Relaxed structures from a DFT study of these cases:
- HfCl4 adsorbed on α-cristobalite SiO2(101) with 4.9 OCH3 per nm²
- the reaction OMe* + HfCl4 → Cl* + HfCl3(OMe) on α-cristobalite SiO2(101) with 4.9 OCH3 per nm²
- the reaction HfCl4 → HfCl3* + Cl* (opening one of the surface's Si-O bonds) on α-cristobalite SiO2(101) with 4.9 OCH3 per nm²

They can include metastable forms and reference structures, such as a clean host or a free molecule. Learned potentials proposed many of the starting structures, and made any amorphous part.

A slab (C8H32O64Si32), relaxed in r2SCAN+rVV10 with the first 40 atoms held:
136
Lattice="12.8567 0 0 -2.0524 12.6918 0 0 0 27.5" pbc="T T F"
H 7.08 2.814 6
H 3.353 5.987 6
H -0.375 9.16 6
H 8.755 12.333 6
H 1.73 0.184 6.474
H 10.859 3.357 6.474
H 7.132 6.53 6.474
H 3.405 9.703 6.474
O 5.86 1.102 7.332
O 2.133 4.275 7.332
O 11.262 7.448 7.332
O 7.535 10.621 7.332
Si 6.589 2.542 7.355
Si 2.862 5.715 7.355
Si -0.866 8.888 7.355
Si 8.264 12.061 7.355
Si 2.254 0.294 7.843
O 9.266 0.518 7.774
Si 11.383 3.467 7.843
O 5.539 3.691 7.774
Si 7.656 6.64 7.843
O 1.812 6.864 7.774
Si 3.929 9.813 7.843
O 10.942 10.037 7.774
O 0 2.816 7.898
O 9.129 5.989 7.898
O 5.402 9.162 7.898
O 1.675 12.335 7.898
Si 5.232 0.017 8.345
O 2.383 1.84 8.29
Si 1.505 3.19 8.345
O 11.512 5.013 8.29
Si 10.634 6.363 8.345
O 7.785 8.186 8.29
Si 6.907 9.536 8.345
O 4.058 11.358 8.29
O 7.806 2.577 8.414
O 4.078 5.75 8.414
O 0.351 8.923 8.414
O 9.48 12.096 8.414
Si 9.106 1.719 8.841
Si 5.377 4.892 8.844
Si 1.65 8.065 8.847
Si 10.774 11.237 8.84
O 10.407 2.676 8.865
O 6.679 5.847 8.865
O 2.952 9.021 8.866
O -0.775 12.188 8.867
O 5.276 0.625 9.844
O 1.541 3.829 9.83
O 10.67 7.003 9.828
O 6.93 10.175 9.831
O 8.92 1.109 10.319
O 5.183 4.287 10.328
O 1.464 7.473 10.338
O 10.534 10.633 10.314
Si 4.732 0.366 11.343
O 0.25 2.118 11.307
Si 0.999 3.549 11.323
O 9.33 5.322 11.301
Si 10.106 6.738 11.315
O 5.615 8.489 11.312
Si 6.381 9.914 11.328
O 1.917 11.633 11.354
O 3.692 1.541 11.725
O 9.084 7.908 11.735
Si 9.55 1.29 11.796
Si 5.808 4.455 11.809
O -0.042 4.701 11.755
Si 2.07 7.625 11.83
O -0.211 10.091 11.792
Si -1.673 10.778 11.782
O 5.356 11.081 11.764
O 11.016 0.619 11.885
O 7.273 3.783 11.895
O 3.545 6.981 11.924
O 9.701 2.854 12.174
O 5.953 6.013 12.206
O -1.5 12.329 12.199
Si 12.533 0.991 12.306
Si 8.79 4.18 12.303
Si 5.068 7.36 12.326
O 2.177 9.177 12.274
Si 1.265 10.513 12.304
O 5.933 0.404 12.422
O 2.224 3.588 12.376
O 11.325 6.76 12.375
O 7.605 9.949 12.38
O 8.557 0.566 12.831
Si 3.527 2.728 12.804
O 4.819 3.707 12.846
Si -0.237 5.909 12.816
O 1.086 6.842 12.846
Si 8.896 9.096 12.822
O 10.224 10.03 12.844
Si 5.219 12.282 12.848
O -0.219 1.579 13.814
O 8.89 4.756 13.814
O 5.183 7.954 13.825
O 1.192 11.121 13.805
O 3.329 2.074 14.268
O -0.529 5.382 14.318
O 8.625 8.547 14.315
H 3.889 10.119 14.327
O 5.16 11.773 14.374
H 0.632 3.702 14.704
H 9.756 6.847 14.71
H -0.392 10.148 14.742
H 6.4 6.546 14.756
H 1.059 0.365 14.907
H 10.164 3.484 14.852
C 9.173 3.936 14.945
C 0.672 10.364 14.889
C 0.041 0.761 14.952
C 5.585 7.238 14.985
H 1.211 9.418 15.006
C 4.152 10.967 14.965
H 10.133 12.625 15.018
H 8.425 3.145 15.056
C 0.45 4.705 15.099
H 1.391 5.265 15.115
C 9.604 7.858 15.089
H 10.56 8.39 15.079
H 3.259 11.563 15.16
H 4.621 3.23 15.42
H 4.74 6.683 15.402
C 3.691 2.662 15.505
H 5.939 7.964 15.716
H -0.063 1.386 15.839
H 9.152 4.574 15.828
H 0.789 10.954 15.798
H 2.899 3.327 15.863
H 4.549 10.582 15.905
H 0.067 4.627 16.117
H 9.237 7.811 16.115
H 3.83 1.861 16.232

A slab (C7ClH29O63Si32), relaxed in r2SCAN+rVV10 with the first 40 atoms held:
132
Lattice="12.8567 0 0 -2.0524 12.6918 0 0 0 27.5" pbc="T T F"
H 7.08 2.814 6
H 3.353 5.987 6
H -0.375 9.16 6
H 8.755 12.333 6
H 1.73 0.184 6.474
H 10.859 3.357 6.474
H 7.132 6.53 6.474
H 3.405 9.703 6.474
O 5.86 1.102 7.332
O 2.133 4.275 7.332
O 11.262 7.448 7.332
O 7.535 10.621 7.332
Si 6.589 2.542 7.355
Si 2.862 5.715 7.355
Si -0.866 8.888 7.355
Si 8.264 12.061 7.355
Si 2.254 0.294 7.843
O 9.266 0.518 7.774
Si 11.383 3.467 7.843
O 5.539 3.691 7.774
Si 7.656 6.64 7.843
O 1.812 6.864 7.774
Si 3.929 9.813 7.843
O 10.942 10.037 7.774
O 0 2.816 7.898
O 9.129 5.989 7.898
O 5.402 9.162 7.898
O 1.675 12.335 7.898
Si 5.232 0.017 8.345
O 2.383 1.84 8.29
Si 1.505 3.19 8.345
O 11.512 5.013 8.29
Si 10.634 6.363 8.345
O 7.785 8.186 8.29
Si 6.907 9.536 8.345
O 4.058 11.358 8.29
O 7.806 2.577 8.414
O 4.078 5.75 8.414
O 0.351 8.923 8.414
O 9.48 12.096 8.414
Si 9.105 1.719 8.844
Si 5.376 4.892 8.845
Si 1.649 8.065 8.846
Si 10.778 11.237 8.844
O 10.407 2.675 8.866
O 6.68 5.847 8.865
O 2.952 9.021 8.865
O -0.775 12.193 8.866
O 5.264 0.649 9.832
O 1.533 3.828 9.829
O 10.666 7 9.83
O 6.935 10.17 9.832
O 8.916 1.119 10.33
O 5.177 4.294 10.33
O 1.456 7.469 10.333
O 10.573 10.635 10.325
Si 4.688 0.398 11.318
O 0.195 2.159 11.32
Si 0.97 3.578 11.319
O 9.306 5.342 11.313
Si 10.089 6.757 11.316
O 5.581 8.506 11.315
Si 6.368 9.916 11.321
O 1.878 11.666 11.321
O 3.658 1.577 11.703
O -0.054 4.754 11.728
O 9.075 7.943 11.713
O 5.348 11.111 11.711
Si 9.522 1.308 11.817
Si 5.785 4.474 11.817
Si 2.059 7.642 11.824
Si -1.672 10.808 11.81
O 10.984 0.639 11.936
O 7.248 3.799 11.917
O 3.525 6.977 11.929
O -0.207 10.135 11.9
O 9.662 2.869 12.203
O 5.933 6.033 12.21
O 2.195 9.2 12.227
O -1.519 12.369 12.196
Si 12.508 1.024 12.328
Si 8.763 4.208 12.32
Si 5.042 7.376 12.335
Si 1.302 10.543 12.325
O 5.908 0.448 12.383
O 2.189 3.614 12.379
O 11.297 6.781 12.389
O 7.573 9.958 12.392
O 8.511 0.57 12.843
Si 3.493 2.753 12.798
O 4.787 3.728 12.847
Si -0.252 5.94 12.814
O 1.06 6.891 12.847
Si 8.88 9.115 12.817
O 10.192 10.07 12.847
Si 5.168 12.298 12.787
O -0.219 1.608 13.834
O 8.867 4.799 13.824
O 5.152 7.974 13.83
O 1.38 11.164 13.815
O 3.289 2.09 14.256
O -0.526 5.388 14.309
O 8.618 8.545 14.303
H 0.686 3.753 14.728
Cl 4.91 11.536 14.654
H 6.448 6.699 14.837
H 9.791 6.889 14.754
H 1.024 0.294 14.856
H 10.019 3.466 14.922
C 0.058 0.793 14.97
C 9.053 3.973 14.97
C 5.509 7.237 14.992
H 2.056 9.592 14.996
C 1.297 10.38 14.997
H 12.131 0.045 15.119
H 8.256 3.227 15.054
C 0.477 4.759 15.1
H 1.401 5.347 15.097
C 9.617 7.91 15.097
H 10.56 8.464 15.06
H 0.306 9.926 15.097
H 4.722 6.526 15.259
C 3.714 2.649 15.486
H 4.777 2.9 15.457
H 3.144 3.552 15.729
H 0.093 1.446 15.842
H 9.029 4.617 15.849
H 5.64 7.951 15.804
H 1.473 11.04 15.846
H 0.102 4.696 16.122
H 9.257 7.894 16.126
H 3.546 1.907 16.266

A slab (C8H32O64Si32), relaxed in r2SCAN+rVV10 with the first 40 atoms held:
136
Lattice="12.8567 0 0 -2.0524 12.6918 0 0 0 27.5" pbc="T T F"
H 7.08 2.814 6
H 3.353 5.987 6
H -0.375 9.16 6
H 8.755 12.333 6
H 1.73 0.184 6.474
H 10.859 3.357 6.474
H 7.132 6.53 6.474
H 3.405 9.703 6.474
O 5.86 1.102 7.332
O 2.133 4.275 7.332
O 11.262 7.448 7.332
O 7.535 10.621 7.332
Si 6.589 2.542 7.355
Si 2.862 5.715 7.355
Si -0.866 8.888 7.355
Si 8.264 12.061 7.355
Si 2.254 0.294 7.843
O 9.266 0.518 7.774
Si 11.383 3.467 7.843
O 5.539 3.691 7.774
Si 7.656 6.64 7.843
O 1.812 6.864 7.774
Si 3.929 9.813 7.843
O 10.942 10.037 7.774
O 0 2.816 7.898
O 9.129 5.989 7.898
O 5.402 9.162 7.898
O 1.675 12.335 7.898
Si 5.232 0.017 8.345
O 2.383 1.84 8.29
Si 1.505 3.19 8.345
O 11.512 5.013 8.29
Si 10.634 6.363 8.345
O 7.785 8.186 8.29
Si 6.907 9.536 8.345
O 4.058 11.358 8.29
O 7.806 2.577 8.414
O 4.078 5.75 8.414
O 0.351 8.923 8.414
O 9.48 12.096 8.414
Si 9.1 1.717 8.845
Si 5.379 4.892 8.842
Si 1.649 8.065 8.846
Si 10.778 11.238 8.849
O 10.408 2.669 8.866
O 6.679 5.85 8.866
O 2.953 9.019 8.866
O -0.775 12.193 8.865
O 5.266 0.663 9.825
O 1.532 3.783 9.85
O 10.673 7.005 9.826
O 6.946 10.187 9.822
O 8.861 1.123 10.322
O 5.2 4.293 10.33
O 1.453 7.472 10.335
O 10.59 10.646 10.338
Si 4.747 0.405 11.327
O 9.448 5.276 11.34
Si 10.151 6.726 11.325
O 5.674 8.493 11.323
Si 6.417 9.926 11.322
O 1.955 11.662 11.346
Si 1.029 3.553 11.366
O 0.303 2.122 11.488
O 10.997 0.599 11.747
O 3.704 1.563 11.746
O 9.087 7.862 11.748
O 5.375 11.076 11.749
Si 9.533 1.274 11.786
Si 5.837 4.482 11.802
O 0.001 4.73 11.758
Si 2.081 7.641 11.815
Si -1.646 10.8 11.825
O 7.307 3.833 11.902
O 3.555 6.981 11.88
O -0.166 10.155 11.887
O 9.706 2.826 12.19
O 5.96 6.039 12.206
O 2.222 9.192 12.236
Si 8.83 4.168 12.342
Si 5.064 7.379 12.307
Si 1.342 10.546 12.328
O -1.526 12.346 12.272
O 5.984 0.481 12.359
Si 12.442 0.969 12.366
O 2.279 3.65 12.393
O 11.386 6.815 12.363
O 7.655 9.974 12.356
O 8.575 0.522 12.846
Si 3.569 2.766 12.809
O 4.868 3.728 12.85
Si -0.197 5.929 12.817
Si 8.921 9.073 12.8
O 10.246 10 12.847
Si 5.203 12.277 12.811
O 1.116 6.881 12.864
O 5.13 7.981 13.811
O 1.401 11.153 13.829
O 12.166 1.401 13.894
O 8.93 4.676 13.873
O 3.396 2.137 14.292
O -0.449 5.288 14.278
O 8.657 8.43 14.262
O 4.936 11.647 14.275
H 7.631 6.177 14.473
H 0.579 2.852 14.649
H 6.996 4.513 14.624
C 7.887 5.143 14.714
H 3.492 7.167 14.806
H 1.131 1.171 14.874
C 0.259 1.828 14.858
C 4.572 7.304 14.927
H -0.013 10.04 14.878
H 5.387 0.051 15.022
H 10.818 6.448 14.964
H 7.11 9.588 15.038
C 1.021 10.39 14.965
H 5.037 6.321 15.065
H 1.681 9.526 15.091
H 2.753 3.824 15.34
C 11.722 5.955 15.331
C 8.072 9.162 15.334
C 4.325 12.391 15.323
C 3.417 2.96 15.448
H 6.997 0.556 15.607
H 4.432 3.316 15.648
H 8.245 5.093 15.744
H 8.737 9.965 15.666
H -0.23 1.808 15.833
H -0.483 6.696 15.805
H 4.755 7.912 15.813
H 1.103 11.031 15.842
H 11.439 5.205 16.069
H 7.919 8.467 16.162
H 4.226 11.73 16.184
H 3.077 2.362 16.294

A slab (C8Cl4H32HfO64Si32), relaxed in r2SCAN+rVV10 with the first 40 atoms held:
141
Lattice="12.8567 0 0 -2.0524 12.6918 0 0 0 27.5" pbc="T T F"
H 7.08 2.814 6
H 3.353 5.987 6
H -0.375 9.16 6
H 8.755 12.333 6
H 1.73 0.184 6.474
H 10.859 3.357 6.474
H 7.132 6.53 6.474
H 3.405 9.703 6.474
O 5.86 1.102 7.332
O 2.133 4.275 7.332
O 11.262 7.448 7.332
O 7.535 10.621 7.332
Si 6.589 2.542 7.355
Si 2.862 5.715 7.355
Si -0.866 8.888 7.355
Si 8.264 12.061 7.355
Si 2.254 0.294 7.843
O 9.266 0.518 7.774
Si 11.383 3.467 7.843
O 5.539 3.691 7.774
Si 7.656 6.64 7.843
O 1.812 6.864 7.774
Si 3.929 9.813 7.843
O 10.942 10.037 7.774
O 0 2.816 7.898
O 9.129 5.989 7.898
O 5.402 9.162 7.898
O 1.675 12.335 7.898
Si 5.232 0.017 8.345
O 2.383 1.84 8.29
Si 1.505 3.19 8.345
O 11.512 5.013 8.29
Si 10.634 6.363 8.345
O 7.785 8.186 8.29
Si 6.907 9.536 8.345
O 4.058 11.358 8.29
O 7.806 2.577 8.414
O 4.078 5.75 8.414
O 0.351 8.923 8.414
O 9.48 12.096 8.414
Si 5.376 4.893 8.844
Si 1.646 8.065 8.845
Si 10.775 11.235 8.84
Si 9.106 1.719 8.854
O 10.41 2.669 8.867
O 6.679 5.848 8.865
O 2.952 9.02 8.866
O -0.773 12.187 8.867
O 5.264 0.637 9.84
O 1.53 3.825 9.833
O 10.691 7.025 9.812
O 6.959 10.169 9.831
O 5.171 4.3 10.329
O 1.434 7.476 10.331
O 10.526 10.622 10.308
O 8.935 1.15 10.371
O 9.397 5.259 11.198
Si 4.701 0.355 11.324
O 0.275 2.083 11.303
Si 0.994 3.532 11.33
Si 10.11 6.707 11.283
O 5.587 8.487 11.281
Si 6.419 9.867 11.316
O 1.917 11.61 11.32
O 9.048 7.846 11.69
O 5.421 11.081 11.728
Si 9.579 1.376 11.842
O 3.689 1.523 11.759
Si 5.778 4.479 11.816
O -0.056 4.672 11.777
Si 2.035 7.612 11.823
O -0.214 10.077 11.784
Si -1.689 10.739 11.781
O 7.252 3.831 11.899
O 3.508 6.956 11.889
O 11.024 0.699 11.978
O 5.91 6.037 12.229
O -1.533 12.284 12.215
O 9.646 2.913 12.276
Si 8.756 4.269 12.309
Si 5.014 7.376 12.301
O 2.17 9.164 12.275
Si 1.259 10.503 12.29
O 5.937 0.364 12.377
Si 12.578 0.989 12.358
O 2.222 3.582 12.378
O 11.315 6.752 12.355
O 7.604 9.856 12.394
Si 3.519 2.728 12.828
O 4.794 3.724 12.842
Si -0.263 5.893 12.826
O 1.063 6.83 12.842
Si 8.908 9.003 12.822
O 10.231 9.94 12.818
Si 5.23 12.288 12.751
O 8.573 0.592 12.907
O 8.842 5.041 13.711
O -0.051 1.582 13.836
O 5.081 8.036 13.778
O 1.221 11.148 13.775
O 3.345 2.077 14.289
O -0.575 5.41 14.33
O 8.678 8.396 14.291
H 3.826 10.275 14.268
O 5.243 11.789 14.33
H 6.99 4.611 14.569
H 0.542 3.701 14.697
H -0.473 10.427 14.742
C 7.898 5.183 14.766
H 1.49 0.714 14.906
H 7.655 6.241 14.865
H 5.027 6.297 14.93
H 10.193 7.118 14.924
C 4.679 7.334 14.949
C 0.61 10.488 14.878
C 4.151 11.062 14.947
C 0.411 0.855 14.977
H 3.588 7.341 15.044
H 1.008 9.475 15.005
Cl 8.279 11.612 15.04
Cl 6.717 1.957 15.128
C 0.341 4.679 15.137
H 10.711 12.584 15.06
C 9.71 8.054 15.213
H 3.341 11.758 15.154
H 1.28 5.231 15.253
H 10.458 8.85 15.266
Hf 8.655 0.568 15.416
H 4.065 3.665 15.435
C 3.45 2.766 15.527
Cl 10.125 2.37 15.625
H 8.345 4.807 15.686
H 5.12 7.835 15.81
H 0.818 11.069 15.775
H 0.166 1.446 15.86
H 2.454 3.041 15.884
H 4.539 10.627 15.864
H -0.118 4.541 16.115
H 3.923 2.102 16.249
H 9.25 7.939 16.193
Cl 6.072 12.577 17.578

A slab (C8H32O64Si32), relaxed in r2SCAN+rVV10 with the first 40 atoms held:
136
Lattice="12.8567 0 0 -2.0524 12.6918 0 0 0 27.5" pbc="T T F"
H 7.08 2.814 6
H 3.353 5.987 6
H -0.375 9.16 6
H 8.755 12.333 6
H 1.73 0.184 6.474
H 10.859 3.357 6.474
H 7.132 6.53 6.474
H 3.405 9.703 6.474
O 5.86 1.102 7.332
O 2.133 4.275 7.332
O 11.262 7.448 7.332
O 7.535 10.621 7.332
Si 6.589 2.542 7.355
Si 2.862 5.715 7.355
Si -0.866 8.888 7.355
Si 8.264 12.061 7.355
Si 2.254 0.294 7.843
O 9.266 0.518 7.774
Si 11.383 3.467 7.843
O 5.539 3.691 7.774
Si 7.656 6.64 7.843
O 1.812 6.864 7.774
Si 3.929 9.813 7.843
O 10.942 10.037 7.774
O 0 2.816 7.898
O 9.129 5.989 7.898
O 5.402 9.162 7.898
O 1.675 12.335 7.898
Si 5.232 0.017 8.345
O 2.383 1.84 8.29
Si 1.505 3.19 8.345
O 11.512 5.013 8.29
Si 10.634 6.363 8.345
O 7.785 8.186 8.29
Si 6.907 9.536 8.345
O 4.058 11.358 8.29
O 7.806 2.577 8.414
O 4.078 5.75 8.414
O 0.351 8.923 8.414
O 9.48 12.096 8.414
Si 9.106 1.719 8.841
Si 5.377 4.891 8.845
Si 1.65 8.065 8.847
Si 10.774 11.237 8.84
O 10.407 2.676 8.865
O 6.679 5.847 8.866
O 2.952 9.022 8.866
O -0.774 12.188 8.867
O 5.277 0.625 9.844
O 1.54 3.829 9.83
O 10.67 7.003 9.829
O 6.929 10.173 9.832
O 8.922 1.11 10.32
O 5.183 4.288 10.329
O 1.464 7.473 10.337
O 10.532 10.632 10.314
Si 4.731 0.366 11.342
O 0.252 2.116 11.308
Si 0.998 3.549 11.322
O 9.327 5.32 11.295
Si 10.103 6.736 11.314
O 5.612 8.49 11.315
Si 6.38 9.913 11.329
O 1.915 11.634 11.353
O 3.692 1.542 11.722
O 9.08 7.905 11.735
Si 9.55 1.292 11.797
Si 5.806 4.455 11.811
O -0.045 4.7 11.755
Si 2.068 7.625 11.83
O -0.212 10.09 11.788
Si -1.674 10.775 11.781
O 5.356 11.082 11.763
O 11.016 0.622 11.889
O 7.271 3.784 11.899
O 3.543 6.98 11.926
O 9.699 2.855 12.177
O 5.951 6.014 12.207
O -1.501 12.327 12.199
Si 12.534 0.99 12.308
Si 8.788 4.182 12.302
Si 5.065 7.36 12.329
O 2.177 9.178 12.272
Si 1.264 10.513 12.302
O 5.932 0.403 12.422
O 2.224 3.59 12.375
O 11.32 6.756 12.377
O 7.604 9.947 12.381
O 8.556 0.566 12.83
Si 3.525 2.727 12.803
O 4.815 3.707 12.847
Si -0.24 5.908 12.816
O 1.081 6.845 12.843
Si 8.895 9.093 12.821
O 10.225 10.026 12.843
Si 5.219 12.283 12.848
O -0.213 1.576 13.816
O 8.891 4.766 13.811
O 5.18 7.951 13.829
O 1.188 11.121 13.803
O 3.327 2.065 14.263
O -0.525 5.381 14.32
O 8.624 8.545 14.314
H 3.895 10.115 14.345
O 5.16 11.774 14.374
H 0.624 3.694 14.702
H 9.767 6.856 14.723
H -0.385 10.136 14.744
H 6.409 6.554 14.76
H 1.079 0.36 14.891
H 10.194 3.547 14.872
C 9.18 3.949 14.943
C 0.678 10.358 14.887
C 0.065 0.761 14.952
H 8.469 3.122 15.028
C 5.58 7.23 14.986
H 1.224 9.416 15.001
C 4.146 10.978 14.968
H 10.153 12.63 15.035
C 0.461 4.702 15.091
H 1.409 5.25 15.085
C 9.606 7.869 15.095
H 10.557 8.409 15.083
H 3.248 11.574 15.137
H 4.467 3.369 15.418
H 4.74 6.656 15.389
C 3.643 2.657 15.509
H 5.913 7.954 15.728
H -0.021 1.391 15.839
H 9.104 4.577 15.83
H 0.794 10.947 15.797
H 2.769 3.172 15.919
H 4.531 10.615 15.922
H 0.094 4.639 16.116
H 9.238 7.826 16.121
H 3.938 1.864 16.198

A slab (C8H32O64Si32), relaxed in r2SCAN+rVV10 with the first 40 atoms held:
136
Lattice="12.8567 0 0 -2.0524 12.6918 0 0 0 27.5" pbc="T T F"
H 7.08 2.814 6
H 3.353 5.987 6
H -0.375 9.16 6
H 8.755 12.333 6
H 1.73 0.184 6.474
H 10.859 3.357 6.474
H 7.132 6.53 6.474
H 3.405 9.703 6.474
O 5.86 1.102 7.332
O 2.133 4.275 7.332
O 11.262 7.448 7.332
O 7.535 10.621 7.332
Si 6.589 2.542 7.355
Si 2.862 5.715 7.355
Si -0.866 8.888 7.355
Si 8.264 12.061 7.355
Si 2.254 0.294 7.843
O 9.266 0.518 7.774
Si 11.383 3.467 7.843
O 5.539 3.691 7.774
Si 7.656 6.64 7.843
O 1.812 6.864 7.774
Si 3.929 9.813 7.843
O 10.942 10.037 7.774
O 0 2.816 7.898
O 9.129 5.989 7.898
O 5.402 9.162 7.898
O 1.675 12.335 7.898
Si 5.232 0.017 8.345
O 2.383 1.84 8.29
Si 1.505 3.19 8.345
O 11.512 5.013 8.29
Si 10.634 6.363 8.345
O 7.785 8.186 8.29
Si 6.907 9.536 8.345
O 4.058 11.358 8.29
O 7.806 2.577 8.414
O 4.078 5.75 8.414
O 0.351 8.923 8.414
O 9.48 12.096 8.414
Si 9.101 1.719 8.841
Si 5.377 4.892 8.841
Si 1.649 8.063 8.843
Si 10.78 11.238 8.847
O 10.408 2.67 8.867
O 6.679 5.849 8.864
O 2.951 9.02 8.865
O -0.776 12.195 8.866
O 5.248 0.646 9.837
O 1.543 3.816 9.837
O 10.668 7.003 9.828
O 6.946 10.176 9.828
O 8.875 1.118 10.32
O 5.189 4.284 10.321
O 1.455 7.441 10.318
O 10.596 10.646 10.337
Si 4.711 0.393 11.34
O 0.262 2.117 11.338
Si 1.008 3.552 11.336
O 9.37 5.296 11.305
Si 10.118 6.728 11.319
O 5.6 8.499 11.298
Si 6.38 9.913 11.315
O 1.888 11.664 11.348
O 9.081 7.885 11.745
O 5.361 11.088 11.73
O 10.984 0.594 11.82
Si 9.517 1.27 11.792
O 3.687 1.561 11.78
Si 5.822 4.469 11.796
O -0.033 4.71 11.756
Si 2.086 7.606 11.797
Si -1.654 10.796 11.829
O 7.284 3.788 11.88
O 3.554 6.94 11.884
O -0.18 10.146 11.923
O 9.681 2.822 12.21
O 5.985 6.032 12.17
O 2.232 9.168 12.175
Si 12.473 1.004 12.3
Si 8.796 4.172 12.308
Si 5.065 7.354 12.297
Si 1.345 10.508 12.333
O -1.538 12.351 12.266
O 5.939 0.435 12.387
O 2.219 3.593 12.403
O 11.34 6.77 12.374
O 7.595 9.934 12.381
O 8.558 0.514 12.848
Si 3.546 2.774 12.85
O 4.828 3.753 12.838
Si -0.221 5.92 12.818
O 1.101 6.859 12.837
Si 8.892 9.084 12.82
O 10.213 10.023 12.843
Si 5.178 12.27 12.823
O 12.448 1.629 13.799
O 8.886 4.769 13.811
O 5.155 7.934 13.807
O 1.466 11.038 13.856
H 2.229 0.603 14.134
O -0.507 5.401 14.322
O 8.61 8.551 14.318
O 4.911 11.716 14.314
O 3.454 2.283 14.379
H 9.785 6.88 14.719
H 6.057 10.028 14.722
H 10.841 0.716 14.757
H 0.568 3.678 14.754
H 2.837 9.761 14.758
C 11.91 0.904 14.898
C 2.635 1.253 14.911
H 10.142 3.563 14.936
H 6.413 6.655 14.856
C 5.426 7.116 14.943
H 8.409 3.141 15.028
C 9.126 3.965 14.962
C 1.871 10.231 14.957
H 10.372 12.639 15.03
C 0.464 4.708 15.102
H 1.438 5.203 15.052
H 4.67 6.334 15.056
C 9.597 7.883 15.104
H 10.535 8.445 15.113
C 5.896 11.042 15.093
H 6.848 11.581 15.077
H 1.126 9.457 15.167
H 1.81 1.697 15.473
H 3.245 0.644 15.579
H 12.046 1.507 15.796
H 9.016 4.601 15.839
H 5.408 7.759 15.823
H 1.966 10.882 15.825
H 0.119 4.71 16.137
H 9.214 7.815 16.123
H 5.532 11.001 16.12

A slab (C8Cl4H32HfO64Si32), relaxed in r2SCAN+rVV10 with the first 40 atoms held:
141
Lattice="12.8567 0 0 -2.0524 12.6918 0 0 0 27.5" pbc="T T F"
H 7.08 2.814 6
H 3.353 5.987 6
H -0.375 9.16 6
H 8.755 12.333 6
H 1.73 0.184 6.474
H 10.859 3.357 6.474
H 7.132 6.53 6.474
H 3.405 9.703 6.474
O 5.86 1.102 7.332
O 2.133 4.275 7.332
O 11.262 7.448 7.332
O 7.535 10.621 7.332
Si 6.589 2.542 7.355
Si 2.862 5.715 7.355
Si -0.866 8.888 7.355
Si 8.264 12.061 7.355
Si 2.254 0.294 7.843
O 9.266 0.518 7.774
Si 11.383 3.467 7.843
O 5.539 3.691 7.774
Si 7.656 6.64 7.843
O 1.812 6.864 7.774
Si 3.929 9.813 7.843
O 10.942 10.037 7.774
O 0 2.816 7.898
O 9.129 5.989 7.898
O 5.402 9.162 7.898
O 1.675 12.335 7.898
Si 5.232 0.017 8.345
O 2.383 1.84 8.29
Si 1.505 3.19 8.345
O 11.512 5.013 8.29
Si 10.634 6.363 8.345
O 7.785 8.186 8.29
Si 6.907 9.536 8.345
O 4.058 11.358 8.29
O 7.806 2.577 8.414
O 4.078 5.75 8.414
O 0.351 8.923 8.414
O 9.48 12.096 8.414
Si 9.101 1.719 8.841
Si 5.379 4.894 8.84
Si 1.648 8.062 8.841
Si 10.781 11.238 8.849
O 10.409 2.67 8.868
O 6.679 5.851 8.863
O 2.95 9.02 8.865
O -0.776 12.197 8.865
O 5.244 0.644 9.838
O 1.539 3.804 9.844
O 10.663 7.004 9.828
O 6.941 10.178 9.828
O 8.871 1.124 10.321
O 5.203 4.29 10.321
O 1.449 7.418 10.305
O 10.611 10.649 10.343
Si 4.706 0.4 11.34
Si 0.998 3.561 11.345
O 9.37 5.3 11.31
Si 10.113 6.734 11.321
O 5.59 8.511 11.3
Si 6.372 9.923 11.316
O 0.264 2.123 11.381
O 1.874 11.68 11.37
O -0.035 4.729 11.749
O 9.077 7.895 11.744
O 5.354 11.102 11.727
O 10.978 0.599 11.819
Si 9.511 1.277 11.792
O 3.684 1.577 11.767
Si 5.832 4.486 11.797
Si 2.087 7.599 11.777
Si -1.653 10.803 11.84
O 7.289 3.804 11.901
O 3.552 6.927 11.868
O -0.179 10.159 11.964
O 2.243 9.168 12.11
O 9.682 2.826 12.218
O 5.985 6.048 12.176
Si 12.459 1.004 12.327
Si 8.804 4.182 12.329
Si 5.055 7.363 12.297
Si 1.36 10.499 12.341
O -1.542 12.358 12.28
O 5.932 0.454 12.388
O 2.208 3.611 12.418
O 11.339 6.784 12.373
O 7.587 9.943 12.381
O 8.549 0.524 12.847
Si 3.537 2.788 12.824
O 4.815 3.767 12.816
Si -0.22 5.937 12.816
O 1.102 6.877 12.832
Si 8.883 9.09 12.821
O 10.204 10.033 12.847
Si 5.169 12.282 12.825
O 12.401 1.587 13.844
O 8.906 4.778 13.828
O 5.118 7.955 13.802
O 1.537 10.959 13.883
O -0.5 5.414 14.316
O 8.602 8.562 14.32
O 4.882 11.733 14.31
O 3.403 2.248 14.351
H 2.949 9.561 14.528
H 10.466 1.32 14.564
H 9.777 6.893 14.726
H -0.437 12.676 14.721
C 11.493 1.033 14.795
H 0.614 3.737 14.836
H 6.042 10.076 14.791
H 9.499 12.63 14.814
H 10.424 3.908 14.934
H 6.183 6.559 14.918
C 2.077 10.106 14.896
H 8.843 3.072 15.03
C 9.342 4.043 14.97
H 4.41 6.436 15.049
C 5.252 7.129 14.958
C 0.485 4.781 15.132
H 1.445 5.299 15.063
C 9.586 7.896 15.111
H 10.524 8.459 15.125
C 5.845 11.091 15.141
H 1.32 9.392 15.236
H 6.785 11.652 15.156
H 2.389 10.737 15.727
H 11.756 1.424 15.777
Cl 6.077 3.457 15.83
H 5.268 7.782 15.831
C -0.481 12.408 15.771
H 9.077 4.621 15.855
H -1.398 11.883 16.019
H 9.197 7.826 16.127
H 0.397 11.853 16.08
Hf 4.039 2.38 16.155
H 0.141 4.822 16.165
H 5.437 11.06 16.151
Cl 1.561 1.248 16.719
Cl 4.83 0.39 17.117
Cl 3.011 4.038 17.469
